Task: estimate the BLYP result for MgO in P42/mnm.
Answer: lowest optical phonon at the zone centre (negative if imaginary) 112.7 cm⁻¹

Task: estimate the PBE result for CdZnS2 in P3m1 (-0.75% uniaxial strain along [1-100]).
Answer: lowest optical phonon at the zone centre (negative if imaginary) 53.31 cm⁻¹

Q: What does PET-OMat-S (machine-learned potential) give for BeY₃PS₄ in P4̄3m, #215?
A: The lowest optical phonon at the zone centre (negative if imaginary) is 64.79 cm⁻¹.

Task: estimate the PBEsol result for ZrSi in Cmmm, #65.
Answer: lowest optical phonon at the zone centre (negative if imaginary) 111.0 cm⁻¹

Task: estimate the PBEsol result for AlInN₂ in P4̄m2, #115.
Answer: lowest optical phonon at the zone centre (negative if imaginary) 202.1 cm⁻¹

Task: estimate the PET-MAD-S 1.6+D3(BJ) (machine-learned potential) result for PbSnPSb in R3m, #160.
Answer: lowest optical phonon at the zone centre (negative if imaginary) 29.86 cm⁻¹

Q: What does r2SCAN give for YSc₄N₅ in I4/m, #87?
A: The lowest optical phonon at the zone centre (negative if imaginary) is 202.1 cm⁻¹.

Task: estimate the MACE-MPA-0 (machine-learned potential) result for TiVCSi in R3m.
Answer: lowest optical phonon at the zone centre (negative if imaginary) 159.8 cm⁻¹

Task: estimate the PBE+D3(BJ) result for Ga₂SeS in P6̄m2, #187.
Answer: lowest optical phonon at the zone centre (negative if imaginary) 20.66 cm⁻¹

Task: estimate the bond-order (force field) result for CdZnTe2 in P3m1.
Answer: lowest optical phonon at the zone centre (negative if imaginary) 62.19 cm⁻¹

Q: What does PET-OMAD-S+D3(BJ) (machine-learned potential) give for PbCdI₄ in P3m1, #156 (+2.4% biaxial strain in the (0001) plane)?
A: The lowest optical phonon at the zone centre (negative if imaginary) is 20.87 cm⁻¹.

Task: estimate the r2SCAN result for TiSiC₂ in P3m1, #156 (-1% biaxial strain in the (0001) plane).
Answer: lowest optical phonon at the zone centre (negative if imaginary) 60.80 cm⁻¹, mean electronic relative permittivity 11.38 and long-wavelength refractive index (mean over directions) 3.373

Q: What does PBE give for tetragonal PbTiO₃ in P4mm, #99 (+0.8% uniaxial strain along [001])?
A: The lowest optical phonon at the zone centre (negative if imaginary) is 94.31 cm⁻¹, the mean electronic relative permittivity is 6.109, the long-wavelength refractive index (mean over directions) is 2.471 and the birefringence (extraordinary less ordinary index) is -0.061.
In the lab, unstrained PbTiO3 (P4mm) shows an electronic permittivity of 6.25 and a refractive index of 2.668 (ceramic, at 633 nm).

Q: What does r2SCAN give for SrSn₂As₂ in R3̄m, #166?
A: The lowest optical phonon at the zone centre (negative if imaginary) is 59.94 cm⁻¹.

Q: What does PET-OMat-S (machine-learned potential) give for Sn₂GeSeTe₂ in P3̄m1, #164?
A: The lowest optical phonon at the zone centre (negative if imaginary) is -58.24 cm⁻¹.

Q: What does r2SCAN+rVV10 give for GaInN₂ in P4̄m2, #115 (at 1.5 GPa)?
A: The lowest optical phonon at the zone centre (negative if imaginary) is 149.9 cm⁻¹.

Task: estimate the PET-OMat-S (machine-learned potential) result for Co₂Pd₂Si₃Ge in Pm, #6.
Answer: lowest optical phonon at the zone centre (negative if imaginary) 108.8 cm⁻¹

Task: estimate the PBE result for GaAl₂Sb₂As in P3m1, #156 (+3% biaxial strain in the (10-10) plane).
Answer: lowest optical phonon at the zone centre (negative if imaginary) 45.43 cm⁻¹

Task: estimate the PBE result for BaSrF₄ in P4/mmm, #123.
Answer: lowest optical phonon at the zone centre (negative if imaginary) 101.3 cm⁻¹, mean electronic relative permittivity 2.281, long-wavelength refractive index (mean over directions) 1.510 and birefringence (extraordinary less ordinary index) 0.002

Q: What does SevenNet-l3i5 (machine-learned potential) give for NaBiF2Br2 in P4mm (+2% biaxial strain in the (001) plane)?
A: The lowest optical phonon at the zone centre (negative if imaginary) is -44.04 cm⁻¹.

Q: What does MACE-MPA-0 (machine-learned potential) give for Mg₂SnZn₂O₅ in R3m, #160?
A: The lowest optical phonon at the zone centre (negative if imaginary) is 19.99 cm⁻¹.

Task: estimate the PET-OMat-S+D3(BJ) (machine-learned potential) result for t-Te (-1.5% biaxial strain in the (0001) plane).
Answer: lowest optical phonon at the zone centre (negative if imaginary) 78.90 cm⁻¹

Q: What does PBE give for Ge₅SiN₈ in Pm, #6?
A: The lowest optical phonon at the zone centre (negative if imaginary) is 108.5 cm⁻¹ and the mean electronic relative permittivity is 5.055.

Q: What does PET-MAD-S 1.6 (machine-learned potential) give for Ti3V3Al2C4 in P-3m1?
A: The lowest optical phonon at the zone centre (negative if imaginary) is 82.86 cm⁻¹.

Task: estimate the PBEsol result for wurtzite MgTe (-2.4% biaxial strain in the (0001) plane).
Answer: lowest optical phonon at the zone centre (negative if imaginary) 33.27 cm⁻¹ and mean electronic relative permittivity 5.609

Task: estimate the rev-vdW-DF2 result for MoSeTe in R3m.
Answer: lowest optical phonon at the zone centre (negative if imaginary) 134.1 cm⁻¹

Task: estimate the PBE result for BaPbTi₂O₆ in I4mm, #107 (+1% biaxial strain in the (110) plane).
Answer: lowest optical phonon at the zone centre (negative if imaginary) 82.69 cm⁻¹, mean electronic relative permittivity 5.657 and long-wavelength refractive index (mean over directions) 2.378

Q: What does PBE give for willemite-II Si₃N₄?
A: The lowest optical phonon at the zone centre (negative if imaginary) is 277.1 cm⁻¹ and the mean electronic relative permittivity is 4.692.
When Si3N4 (amorphous) is measured, the electronic permittivity is 4.2.

Task: estimate the Stillinger-Weber (force field) result for HgZn3S4 in P-4m2 (-2.4% biaxial strain in the (001) plane).
Answer: lowest optical phonon at the zone centre (negative if imaginary) 55.19 cm⁻¹

Task: estimate the PET-MAD-S 1.6 (machine-learned potential) result for NiSi in Pmmn, #59.
Answer: lowest optical phonon at the zone centre (negative if imaginary) 181.5 cm⁻¹

Task: estimate the SevenNet-l3i5 (machine-learned potential) result for PdCuIn in P3m1, #156.
Answer: lowest optical phonon at the zone centre (negative if imaginary) 63.38 cm⁻¹

Q: What does PBEsol give for Sn₂SeTe in P4/mmm, #123 (on the lattice of Ge2SeTe)?
A: The lowest optical phonon at the zone centre (negative if imaginary) is 27.04 cm⁻¹.